First-principles data

Crystal  Space group  Case  Theory  Relaxation volume change ΔV<sub>rel</sub> on pairing [Å3]  Maximum displacement d<sub>max</sub> of the host atoms [Å]  Ru Bader charge [e]  Shortest Ru-Cu interatomic distance [Å]  off-center displacement of Ru [Å]  Cl Bader charge [e]
copper  Fm-3m, cubic  substitutional Ru-Cl pair (both on Cu sites), 108-site supercell, 2.38 Å apart, on lattice sites 2.53 Å apart, sharing 4 host neighbours  r2SCAN  -0.6  0.15  -0.15  2.56  0.03  -0.58